DFT results

Task: estimate the r2SCAN+D3(BJ) result for Na2YGaS4 [I-4] (remark: doubtful: it relaxed to a cell whose proportions differ from the given one's by over 8%).
Answer: lowest optical phonon at the zone centre (negative if imaginary) 89.64 cm⁻¹, mean electronic relative permittivity 4.141, long-wavelength refractive index (mean over directions) 2.035 and birefringence (extraordinary less ordinary index) -0.052

Q: What does MACE-MPA-0 (machine-learned potential) give for VIrCo [P63/mmc, #194] ((0001) biaxial strain, ε = -0.75%)?
A: The lowest optical phonon at the zone centre (negative if imaginary) is 100.8 cm⁻¹.

Q: What does PBEsol give for CsGeP [P3m1] (remark: doubtful: two programs disagree under PBEsol)?
A: The lowest optical phonon at the zone centre (negative if imaginary) is 71.28 cm⁻¹.

Q: What does PBEsol give for SnCd4Se5 [I-4, #82]?
A: The lowest optical phonon at the zone centre (negative if imaginary) is 37.34 cm⁻¹, the mean electronic relative permittivity is 8.327 and the long-wavelength refractive index (mean over directions) is 2.886.

Q: What does PBEsol give for Sc4Ta4Sn3Ge [I4mm]?
A: The lowest optical phonon at the zone centre (negative if imaginary) is 68.43 cm⁻¹.

Q: What does r2SCAN give for ordered In0.75Ga0.25Sb [I-42m, #121]?
A: The lowest optical phonon at the zone centre (negative if imaginary) is 44.07 cm⁻¹, the mean lattice thermal conductivity at 300 K is 12.40 W/(m K), the lattice thermal conductivity across the c axis at 300 K is 12.66 W/(m K), the lattice thermal conductivity along the c axis at 300 K is 11.90 W/(m K) and the mean lattice thermal conductivity at 300 K with a single isotope of each element is 12.47 W/(m K).

Q: What does PBEsol give for HfNbV2N4 [P3m1, #156]?
A: The lowest optical phonon at the zone centre (negative if imaginary) is 108.7 cm⁻¹, the resistivity from phonons at 300 K (in the basal plane) is 19.63 μΩ cm, the resistivity from phonons at 300 K (along c) is 181.8 μΩ cm, the electron-phonon coupling constant λ is 0.183 and the electrons' mean free path at 300 K is 8.281 nm.

Task: estimate the r2SCAN result for LiBaZnF6 [P312, #149].
Answer: lowest optical phonon at the zone centre (negative if imaginary) 50.53 cm⁻¹